DFT results

DFT-r2SCAN run on silicon [Pmmn, no. 59] finished: magnetic moment = 0.00 μB per atom
r2SCAN+U run on RbCuFeF₇ [C2, no. 5] finished: V/N = 14.9 Å³ per atom